{"formula": "CrMgS₄Sc", "sg": "Imma, orthorhombic", "xc": "r2SCAN meta-GGA", "Mg a-axis RMS displacement at 298 K [Å]": 0.095, "b-axis RMS displacement of Mg at 298 K [Å]": 0.100, "rms displacement of Mg along c at 298 K [Å]": 0.096, "Sc a-axis RMS displacement at 298 K [Å]": 0.098, "b-axis RMS displacement of Sc at 298 K [Å]": 0.090, "rms displacement of Sc along c at 298 K [Å]": 0.096}
{"formula": "LaMoO₆Sr₂", "sg": "P2₁/c, monoclinic", "xc": "r²SCAN+U", "Mo a-axis RMS displacement at 298 K [Å]": 0.063, "b-axis RMS displacement of Mo at 298 K [Å]": 0.060, "rms displacement of Mo along c at 298 K [Å]": 0.066, "O a-axis RMS displacement at 298 K [Å]": 0.099, "b-axis RMS displacement of O at 298 K [Å]": 0.101, "rms displacement of O along c at 298 K [Å]": 0.106}
{"formula": "CrO₆SmTe", "sg": "P3̄1c, trigonal", "xc": "r²SCAN+U", "rms displacement of O along c at 298 K [Å]": 0.082, "u_rms of O perpendicular to c at 298 K [Å]": 0.077}
{"formula": "BaY2S4", "sg": "Cmcm", "xc": "r²SCAN+rVV10", "S a-axis RMS displacement at 298 K [Å]": 0.089, "b-axis RMS displacement of S at 298 K [Å]": 0.098, "rms displacement of S along c at 298 K [Å]": 0.100}